* Sn_W at the (112)[1-10] symmetric tilt grain boundary in C11b WSi2, 1 solute atom per 0.82 nm²: DFT-PBEsol (remark: not checked against measurements) energy change on moving the solute from a substitutional site in bulk WSi2 to the most stable segregation site -2.47 eV
* Ti substituting for Si at the coincidence interface of tetragonal WSi2(110) with N-terminated TiN(111), one solute atom per 0.71 nm², matched at 4:9 surface cells, rotated by 0.2°, TiN strained by 1.2% and 0.4%: DFT (r2SCAN) (remark: not checked against measurements; an idealized interface, with no sites tried inside the TiN; the solute relaxes over 1 Å off that site) energy change on moving the solute from a substitutional site in bulk WSi2 to the most stable segregation site -2.57 eV